DFT results

rev-vdW-DF2 gives surface decomposition of SiI2CH3* to SiICH3* + I* on the Si termination of TaSi2(10-12) (remark: not checked against measurements; the surface itself rearranges) a reaction energy (each species adsorbed separately) of -0.42 eV.
RPBE//rev-vdW-DF2 predicts that the elementary step SiHN(CH3)2* + * → N(CH3)2* + SiH* on Si-terminated Mo5Si3(110) (remark: not checked against measurements) has a reaction energy (each species adsorbed separately) of 0.06 eV.